Simulation summary

| Crystal | System | Method | Remark | Distance from K to its nearest atom [Å] |
|---|---|---|---|---|
| added K atom in a-SiBCN (8% H) | defect charge +1, energetically preferred site of each cell, arithmetic mean over cells | r²SCAN | this method missed its lab check; the glass is a bond-switching model; the guest binds to a flaw of the glass in some cells | 2.86 |
| interstitial K in amorphous La2Si2O7 | defect charge +1, energetically preferred site of each cell, arithmetic mean over cells | r²SCAN | this method missed its lab check; a learned potential made the glass | 2.55 |
| an extra K atom in amorphous ZrO2 | charge +1, mean over cells' lowest sites | r²SCAN | this method missed its lab check; a learned potential made the glass | 2.43 |
| an extra K atom in organosilicate glass (SiCOH) with CH2 as a quarter of its bridges | charge +1, mean over cells' lowest sites | r²SCAN | this method missed its lab check; the glass is a bond-switching model | 2.63 |